First-principles data

α-cristobalite SiO$_2$(101) with 4.9 NH$_2$ per nm², etch step (*O)3Si(NH2) + H2O(g) → (*O)2Si(NH2)(OH) + *OH (H2O breaking the Si-O back bond), 1.63 nm² surface cell by HSE06-D3(BJ)//r²SCAN+rVV10 with a ωB97M-V cluster correction (remark: not checked against measurements; the surface is metastable, as it has a lower form) → E$_{ads}$ = E(surface + reactant) − E(surface) − E(reactant) -0.48 eV, reaction energy ΔE$_r$ (product relative to isolated reactants) -0.02 eV